Within r2SCAN meta-GGA, Ni6GaTe2 (space group I4mm) is found to have an absorptive part of the interband relative permittivity at 3 eV of 7.5 and an absorptive part of the interband relative permittivity at 5 eV of 6.6.
C13H13N3O4 (space group Pc) was studied in r2SCAN+rVV10, where its electron mass parallel to the b-axis equals 9.2 m₀ and its conduction-band effective mass at 7° from the c axis equals 12 m₀.